Calculated properties

| formula | space group | theory | average electron effective mass [m₀] |
|---|---|---|---|
| BaCrO4 | I41/amd | AM05 | 1.48 |